r2SCAN meta-GGA predicts that Li3Bi2O2F5 (space group Cmc21) has a net magnetic moment of 0.00 μB/atom.
DFT (PBE) predicts that L21 Fe2TaGa has a net magnetic moment of 0.00 μB/atom.
r2SCAN+rVV10 predicts that LiBaMn3N3 (space group P4/nmm) has a net magnetic moment of 0.00 μB/atom.
r2SCAN meta-GGA gives YMg2Ni9 (space group R-3m) a net magnetic moment of 0.27 μB/atom.
r2SCAN meta-GGA gives RbNa2ScF6 (space group P31c) a net magnetic moment of 0.00 μB/atom.
r2SCAN meta-GGA predicts that Hf9Os3AlSi (space group P63/mmc) has a net magnetic moment of 0.00 μB/atom.
r2SCAN+U gives LiCrVF6 (space group P321) (remark: the magnetic order is undecided) a net magnetic moment of 0.67 μB/atom.
r2SCAN meta-GGA predicts that Li5Cd2Pb2 (space group P-3m1) has a net magnetic moment of 0.00 μB/atom.
r2SCAN+rVV10 predicts that CsThICl3F (space group Pnma) has a net magnetic moment of 0.00 μB/atom.
r2SCAN meta-GGA predicts that CePtAl (space group Pnma) has a net magnetic moment of 0.37 μB/atom.
r2SCAN meta-GGA predicts that HfVF6 (space group R-3) has a net magnetic moment of 0.00 μB/atom.
r2SCAN meta-GGA gives AuOs3O9 (space group P6/mmm) a net magnetic moment of 0.00 μB/atom.
r2SCAN meta-GGA predicts that LaPtIn (space group Pnma) has a net magnetic moment of 0.00 μB/atom.
r2SCAN+rVV10 predicts that Ta7HgS2 (space group P4/mmm) has a net magnetic moment of 0.00 μB/atom.
r2SCAN meta-GGA gives TiPtAs (space group Pnma) a net magnetic moment of 0.32 μB/atom.
r2SCAN meta-GGA gives CsTl2F3 (space group P31) a net magnetic moment of 0.00 μB/atom.